DFT results

Task: estimate the BEEF-vdW result for Fe3CoAl4 (P4/mmm).
Answer: density of states within about 0.4 eV of the Fermi energy 0.934 states/eV per atom, DOS spin polarization near EF -54.62 % and largest local spin magnetic moment μ_spin 0.735 μ_B

Task: estimate the hybrid DFT (HSE06) result for a neutral boron vacancy (V_B) in ScAl2B6 (P6/mmm) (54-atom cell).
Answer: density of states within about 0.4 eV of the Fermi energy 0.149 states/eV per atom

Q: What does AM05 give for B11 TiAg (P4/nmm)?
A: The density of states within about 0.4 eV of the Fermi energy is 0.581 states/eV per atom.

Task: estimate the DFT (PBEsol) result for RuIrCo2Zn12 (Fmm2).
Answer: density of states within about 0.4 eV of the Fermi energy 0.439 states/eV per atom

Task: estimate the DFT-LDA result for substitutional osmium on the iron site (Os_Fe) in Mn3Fe2Ge3 (P6_3/mcm) (1 in 8).
Answer: density of states within about 0.4 eV of the Fermi energy 0.817 states/eV per atom, DOS spin polarization near EF -49.77 %, net spin magnetisation per cell 48.85 μ_B and largest local spin magnetic moment μ_spin 3.138 μ_B

Task: estimate the r2SCAN+SOC result for Nb4Mo3Ru7 (P2/m).
Answer: density of states within about 0.4 eV of the Fermi energy 0.634 states/eV per atom

Q: What does r2SCAN+SOC give for substitutional scandium on the zirconium site (Sc_Zr) (next to 2 Ni and 10 Si) in Zr2NiSi3 (Fmmm) (1 in 8)?
A: The density of states within about 0.4 eV of the Fermi energy is 0.293 states/eV per atom.

Q: What does HSE06+D3(BJ) give for HfZrTaTe6 (Cm)?
A: The density of states within about 0.4 eV of the Fermi energy is 0.355 states/eV per atom and the E_mix (ref. Hf2TaTe6 and Zr2TaTe6, both C2/m) is -0.223 meV atom⁻¹.

Task: estimate the DFT (r2SCAN) result for a neutral Ir-on-In antisite in Ba3Ir4In4 (I-42m) (33-atom cell).
Answer: density of states within about 0.4 eV of the Fermi energy 0.634 states/eV per atom

Q: What does SG4 give for a neutral O interstitial in Sr4Zn (I4/mmm) (25-atom cell)?
A: The density of states within about 0.4 eV of the Fermi energy is 1.041 states/eV per atom.

Task: estimate the hybrid DFT (HSE06) result for ScPdCuNi3 (R3m).
Answer: density of states within about 0.4 eV of the Fermi energy 0.508 states/eV per atom

Task: estimate the HISS result for F substituting for C in V2GaC (P63/mmc) (1 in 8).
Answer: density of states within about 0.4 eV of the Fermi energy 0.405 states/eV per atom

Task: estimate the hybrid DFT (HSE06) result for substitutional molybdenum on the titanium site (Mo_Ti) (site 5 of 5) in HfTi5NbN7 (Imm2) (20% Mo).
Answer: density of states within about 0.4 eV of the Fermi energy 0.258 states/eV per atom

Task: estimate the MS2 result for Au4In3Sb3 (P3m1).
Answer: density of states within about 0.4 eV of the Fermi energy 0.395 states/eV per atom

Task: estimate the r2SCAN+rVV10 result for substitutional copper on the platinum site (Cu_Pt) in PtZn3 (Pm-3m) (1 in 8).
Answer: density of states within about 0.4 eV of the Fermi energy 0.272 states/eV per atom

Task: estimate the DFT (PBEsol) result for La2AgAu3Sn4 (P-4m2).
Answer: density of states within about 0.4 eV of the Fermi energy 0.388 states/eV per atom